First-principles data

Crystal	Symmetry	Theory	RPBE E_ads(H₂O, molecular) [eV]
AgMg₃O₄(100) surface	Pm3̄m, cubic	RPBE	-0.43
Nb₃S₃Ta₆Te₂(001) surface	P2₁/m, monoclinic	RPBE	-0.37
AgErSn(101̄2) surface	P6₃mc, hexagonal	RPBE	-0.77
BMoNb(111) surface	Cmcm, orthorhombic	RPBE	-0.55